First-principles data

According to r2SCAN+rVV10, monoclinic SnZr2Se3Te3 in Cm (remark: without LO-TO splitting) has a highest phonon wavenumber at q = 0 (without LO–TO splitting) of 234 cm-1. At the MS-B86bl level, tetragonal YSc2InN in P4/mmm (uniaxially strained by +1.5% along [110], zero transverse strain) shows a density of electronic states g(E) within roughly 0.2 eV on either side of the Fermi level of 0.491 states/eV per atom, an energy relative to the unstrained structure of 2.313 meV atom⁻¹ and a tension-positive uniaxial stress of 3.115 GPa. At the r2SCAN level, rhombohedral In3GaAlN5 in R3m (biaxially strained by -1.5% in the (10-10) plane) shows a theoretical minimum direct band gap of 0.587 eV. According to LDA, monoclinic Cd2Si2AsN3 in C2 (remark: doubtful: the gap is so narrow that the bands may be inverted) has an electron effective mass of 0.15 m_0.